PBE run on B2 RuAl (Pm-3m), (110) surface, 10.6 Å film finished: E_surf = 2.3 J/m2
r2SCAN run on strontium magnesium tungstate(100) slab (I4/m), 8.4 Å film (remark: doubtful: it includes the strain energy of another functional's geometry) finished: E_surf = 1.5 J/m2
PBEsol run on MnFeP2 (Pmn21), (010) surface, 15.5 Å film finished: electron work function = 4.9 eV
LDA run on PbSnSSe(11-20) slab (R3m), 8.4 Å film (remark: doubtful: it includes the strain energy of another functional's geometry) finished: E_surf = 0.5 J/m2